## RuV₃ (1 1 0) (Fm3̄m), 8.4 Å film
GGA-PBEsol results
E_surf: 3.10 J/m2

## ordered In₀.₅Al₀.₅As₀.₅Sb₀.₅ (112̄0) (R3m), 6.5 Å film
r2SCAN+SOC results
remark: doubtful: it includes the strain energy of another functional's geometry
E_surf: 0.57 J/m2

## AuPtCa₄ (1 0 1) (P4/mmm), 4.0 Å film
vdW-DF-C09 results
E_surf: 0.79 J/m2

## Al₃Mn₄Ta (1 1 0) (P4/mmm), 10.6 Å film
HISS results
remark: doubtful: it includes the strain energy of another functional's geometry
E_surf: 1.70 J/m2

## PtRuHfSi₂ (1 0 0) (I4̄m2), 5.9 Å film
WC results
remark: doubtful: it includes the strain energy of another functional's geometry
E_surf: 2.38 J/m2

## ordered In₀.₂₅Al₀.₇₅P₀.₇₅As₀.₂₅ (0 1 0) (Cm), 9.9 Å film
HSE results
E_surf: 0.85 J/m2

## Pt8Ni (I4/mmm), (100) surface, 8.2 Å film
EAM (force field) results
E_surf: 2.53 J/m2

## Pd₆MnV₂ (0 0 1) (C2/m), 7.7 Å film
TM results
remark: doubtful: it includes the strain energy of another functional's geometry
E_surf: 2.34 J/m2

## InBiS₃ (0 0 1) (Pnma), 19.5 Å film
WC results
remark: doubtful: it includes the strain energy of another functional's geometry
E_surf: 0.12 J/m2

## beta-molybdenum digermanide (1 0 0) (I4/mmm), 6.6 Å film
HSE results
remark: doubtful: it includes the strain energy of another functional's geometry
E_surf: 2.35 J/m2

## CdAg₂GeSe₃Te (0 1 0) (Cm), 12.6 Å film
HISS results
remark: doubtful: it includes the strain energy of another functional's geometry
E_surf: 0.35 J/m2

## Al5As2Sb3 (R3m), (11-20) surface, 8.4 Å film
LDA results
remark: doubtful: it includes the strain energy of another functional's geometry
E_surf: 0.71 J/m2

## AgCuAu2Sn2 (Immm), (001) surface, 20.3 Å film
GGA-PBEsol results
E_surf: 0.79 J/m2

## Hf₃Co₂Si₄ (1 1 0) (C2/m), 10.7 Å film
r²SCAN results
E_surf: 2.09 J/m2

## NiMoTi₂ (1 1 0) (P4/mmm), 8.7 Å film
GGA-PBEsol results
E_surf: 2.35 J/m2

## Sc2Au4ZnGa (R-3m), (10-10) surface, 5.3 Å film
r2SCAN+SOC results
remark: doubtful: it includes the strain energy of another functional's geometry
E_surf: 0.94 J/m2

## PtCo (101̄0) (P3̄m1), 4.6 Å film
HSE results
remark: doubtful: it includes the strain energy of another functional's geometry
E_surf: 1.81 J/m2

## rock-salt potassium bromide (0 0 1), 16.4 Å film
LDA results
remark: doubtful: it includes the strain energy of another functional's geometry
E_surf: 0.17 J/m2

## FeAs₄ (1 1 0) (C2/m), 10.5 Å film
MACE-MPA-0 (machine-learned potential) results
E_surf: 1.09 J/m2

## In₄Ni₃ (1 1 0) (C2/m), 3.9 Å film
HISS results
remark: doubtful: it includes the strain energy of another functional's geometry
E_surf: 1.21 J/m2

## Ga2PSb (I-42d), (110) surface, 12.3 Å film
r2SCAN+D3(BJ) results
E_surf: 0.85 J/m2

## Ba₄SbTe₂Br (1 0 0) (I4/mmm), 13.8 Å film
MACE-MPA-0 (machine-learned potential) results
E_surf: 0.24 J/m2

## Pt₂Ti (0 1 0) (Immm), 7.5 Å film
GGA-PBEsol results
E_surf: 2.81 J/m2

## Sc₅AsSe₅ (0 1 0) (C2/m), 8.1 Å film
MACE-MPA-0 (machine-learned potential) results
E_surf: 0.44 J/m2

## Ca3CuIn3Si2 (P-62m), (10-10) surface, 6.2 Å film
r2SCAN+D3(BJ) results
remark: doubtful: it includes the strain energy of another functional's geometry
E_surf: 1.20 J/m2

## Al₂LaBaGe₂ (112̄0) (P3̄m1), 6.4 Å film
r²SCAN results
E_surf: 0.91 J/m2

## LiRbGeF₆ (112̄0) (P312), 10.4 Å film
r²SCAN results
E_surf: 0.67 J/m2

## rock-salt neptunium monotelluride (1 1 0), 8.6 Å film
GGA-PBEsol results
E_surf: 1.02 J/m2

## Sc2In3GaN6 (C2/m), (100) surface, 4.8 Å film
GGA-PBEsol results
E_surf: 2.03 J/m2

## CuHf₃ (1 1 0) (P4/mmm), 6.6 Å film
rVV10 results
remark: doubtful: it includes the strain energy of another functional's geometry
E_surf: 1.97 J/m2

## HfPd4Zn5 (P4/mmm), (101) surface, 12.1 Å film
N12 results
remark: doubtful: it includes the strain energy of another functional's geometry
E_surf: 1.69 J/m2

## WMo6 (I4/mmm), (001) surface, 11.0 Å film
PET-MAD-S 1.6 (machine-learned potential) results
E_surf: 3.41 J/m2